DFT results

## orthorhombic ScSbS<sub>3</sub> (Pnma, orthorhombic), temperature: 300
Boltzmann equation in r2SCAN+rVV10 results
direction-averaged lattice thermal conductivity κ<sub>L</sub> at 300 K from dispersion-corrected r2SCAN: 2.63 W/(m·K)
worst-direction phonon thermal conductivity k<sub>ph</sub> at 300 K (Boltzmann transport, r2SCAN): 1.12 W/(m·K)
ratio of maximum to minimum directional lattice thermal conductivity at 300 K from the Boltzmann transport equation with the r2SCAN functional: 4.72
average phonon linewidth-to-frequency ratio at 300 K from the Boltzmann transport equation with r2SCAN: 2.25 %
ratio of coherence conductivity κ<sub>c</sub> to total lattice thermal conductivity κ<sub>L</sub> at 300 K (BTE with the r2SCAN functional): 7.85 %

## orthorhombic Rb<sub>2</sub>Mg<sub>2</sub>Te<sub>3</sub> (Pnma, orthorhombic), temperature: 300
Boltzmann equation in r2SCAN+rVV10 results
direction-averaged lattice thermal conductivity κ<sub>L</sub> at 300 K from dispersion-corrected r2SCAN: 0.484 W/(m·K)
worst-direction phonon thermal conductivity k<sub>ph</sub> at 300 K (Boltzmann transport, r2SCAN): 0.40 W/(m·K)
ratio of maximum to minimum directional lattice thermal conductivity at 300 K from the Boltzmann transport equation with the r2SCAN functional: 1.40
average phonon linewidth-to-frequency ratio at 300 K from the Boltzmann transport equation with r2SCAN: 5.26 %
ratio of coherence conductivity κ<sub>c</sub> to total lattice thermal conductivity κ<sub>L</sub> at 300 K (BTE with the r2SCAN functional): 29.83 %